Simulation summary

| compound | symmetry | system | theory | result |
|---|---|---|---|---|
| Y4CSn2 | I4/mmm | - | PBEsol | formation enthalpy -0.76 eV/atom |
| BaAgAl2 | R-3m | on the lattice of BaAgZn2 | MS-PBEl | average DOS within approximately ±0.2 eV of the Fermi level 0.810 states/eV per atom; average vF 3.876 10⁵ m/s |